DFT results

1. O adsorbed on Si-terminated TaSi₂(101̄2), 4.9 O/nm² adlayer (5 per cell), weakest-bound atom in its most stable position, in the presence of the other adatoms: rev-vdW-DF2 vibrational frequency of O in the fixed host (lowest of three modes) 314 cm⁻¹, vibrational frequency of O in the fixed host (middle of three modes) 378 cm⁻¹, vibrational frequency of O in the fixed host (highest of three modes) 553 cm⁻¹
2. the transition state for diffusion of O into the Cu(110) surface, 1.8 O atoms/nm², between its most stable site on the surface and that up to 2.15 Å deep: rev-vdW-DF2 vibrational frequency of O in the fixed host (lower of two modes across the path) 319 cm⁻¹, vibrational frequency of O in the fixed host (higher of two modes across the path) 422 cm⁻¹
3. subsurface O interstitial in Ru(0001), areal oxygen concentration 1.7 nm⁻², lowest-energy configuration with the atom 2.15–4.3 Å below the surface: rev-vdW-DF2 vibrational frequency of O in the fixed host (lowest of three modes) 613 cm⁻¹, vibrational frequency of O in the fixed host (middle of three modes) 613 cm⁻¹, vibrational frequency of O in the fixed host (highest of three modes) 769 cm⁻¹
4. O adsorbed on Ni/Si-terminated NiSi(111), axes b < a < c, the most weakly bound atom of an adsorbed layer of 10.4 O atoms/nm² (8 per cell), with the others left on the surface, most stable site: rev-vdW-DF2 (remark: the layer reconstructs the surface, and other reconstructions may be lower) vibrational frequency of O in the fixed host (lowest of three modes) 329 cm⁻¹, vibrational frequency of O in the fixed host (middle of three modes) 544 cm⁻¹, vibrational frequency of O in the fixed host (highest of three modes) 598 cm⁻¹
5. one additional O atom incorporated in an amorphous W₃₆Si₁₄N₅₀ matrix, in one cell, at the most stable site, with nearby atoms Si 1.60, Si 1.65, W 2.65 Å away: DFT (r2SCAN) (remark: a learned potential made the glass) vibrational frequency of O in the fixed host (lowest of three modes) 270 cm⁻¹, vibrational frequency of O in the fixed host (middle of three modes) 495 cm⁻¹, vibrational frequency of O in the fixed host (highest of three modes) 965 cm⁻¹
6. one additional O atom incorporated in an amorphous WN matrix, strongest binding site in one cell, W neighbor distances 2.08/2.10/2.12/2.18 Å: DFT (r2SCAN) (remark: a learned potential made the glass) vibrational frequency of O in the fixed host (lowest of three modes) 402 cm⁻¹, vibrational frequency of O in the fixed host (middle of three modes) 521 cm⁻¹, vibrational frequency of O in the fixed host (highest of three modes) 623 cm⁻¹
7. an extra O atom in amorphous Mo2C, in one cell, at the most stable site, with nearby atoms Mo 2.06, Mo 2.08, Mo 2.16, Mo 2.21, Mo 2.37 Å away: DFT (r2SCAN) (remark: a learned potential made the glass) vibrational frequency of O in the fixed host (lowest of three modes) 385 cm⁻¹, vibrational frequency of O in the fixed host (middle of three modes) 449 cm⁻¹, vibrational frequency of O in the fixed host (highest of three modes) 523 cm⁻¹
8. O absorbed interstitially just beneath the NiAl(110) surface with Al/Ni termination, 1.4 O atoms/nm², lowest-energy site within 2.15 Å below the surface: rev-vdW-DF2 vibrational frequency of O in the fixed host (lowest of three modes) 327 cm⁻¹, vibrational frequency of O in the fixed host (middle of three modes) 463 cm⁻¹, vibrational frequency of O in the fixed host (highest of three modes) 537 cm⁻¹
9. one additional O atom incorporated in an amorphous Ta₅₀Si₂₀N₃₀ matrix, one supercell, highest-energy transition state of the easiest percolating path, with Ta atoms at 2.02, 2.17 and 2.27 Å: DFT (r2SCAN) (remark: a learned potential made the glass; no mode is imaginary here, as the unstable one also moves the host) vibrational frequency of O in the fixed host (lowest of three modes) 190 cm⁻¹, vibrational frequency of O in the fixed host (middle of three modes) 413 cm⁻¹, vibrational frequency of O in the fixed host (highest of three modes) 457 cm⁻¹
10. the transition state for diffusion of O into the Si-terminated C54-TiSi2(111) surface, axes a < b < c, the most weakly bound atom of an adsorbed layer of 10.3 O atoms/nm² (7 per cell), with the others left on the surface, between its most stable site on the surface and that up to 2.15 Å deep: rev-vdW-DF2 (remark: the clean surface is partly reconstructed) vibrational frequency of O in the fixed host (lower of two modes across the path) 515 cm⁻¹, vibrational frequency of O in the fixed host (higher of two modes across the path) 605 cm⁻¹
11. subsurface interstitial O under the Al-terminated Al3Ta(110) surface, 1.4 O atoms/nm², most stable site up to 2.15 Å deep: rev-vdW-DF2 vibrational frequency of O in the fixed host (lowest of three modes) 301 cm⁻¹, vibrational frequency of O in the fixed host (middle of three modes) 425 cm⁻¹, vibrational frequency of O in the fixed host (highest of three modes) 493 cm⁻¹
12. interstitial O atom beneath the Mo₃Si(110) surface with Si termination, 3 O adatoms per cell (4.4 nm⁻²), the most weakly bound one moved to its preferred subsurface site no deeper than 2.15 Å while the rest remain adsorbed: rev-vdW-DF2 (remark: a host atom moved far off its site) vibrational frequency of O in the fixed host (lowest of three modes) 219 cm⁻¹, vibrational frequency of O in the fixed host (middle of three modes) 315 cm⁻¹, vibrational frequency of O in the fixed host (highest of three modes) 585 cm⁻¹
13. TS geometry for migration of atomic oxygen into W(110), 1.8 O atoms/nm², between its most stable site on the surface and that 2.15 to 4.3 Å deep: rev-vdW-DF2 vibrational frequency of O in the fixed host (lower of two modes across the path) 592 cm⁻¹, vibrational frequency of O in the fixed host (higher of two modes across the path) 816 cm⁻¹
14. one additional O atom incorporated in an amorphous Ru₇₀Ta₃₀ matrix, in one cell, at the most stable site, with nearby atoms Ta 2.05, Ta 2.08, Ru 2.11, Ta 2.27, Ru 2.35 Å away: DFT (r2SCAN) (remark: a learned potential made the glass) vibrational frequency of O in the fixed host (lowest of three modes) 167 cm⁻¹, vibrational frequency of O in the fixed host (middle of three modes) 404 cm⁻¹, vibrational frequency of O in the fixed host (highest of three modes) 547 cm⁻¹